Formula, System, Functional, Remark, Ga 2p core-level binding energy shift relative to the Ga average in the defect-free film [eV]
low-density non-crystalline InGaZnO4 (mass density 5.53 g/cm³), "Ga atom (with a share of the trapped electrons; neighbours O at 1.86, 1.86 and 1.93 Å; nearest metal In at 2.65 Å; 1.8 Å from the defect) at an O vacancy (charge 0; the missing O was bonded to 2 In and 1 Ga; nearest metals Ga at 1.8 Å, In at 1.8 Å, In at 2.7 Å, Ga at 2.9 Å and Zn at 3.3 Å)", LAK ΔSCF on r2SCAN geometries, not checked against measurements; a learned potential made the glass, -0.72